With PBEsol, we obtain for a neutral Sr vacancy in SrAl4 [I4/mmm] (45-atom cell) a D(E) averaged from about 0.4 eV below to about 0.4 eV above E_F of 0.299 states/eV per atom.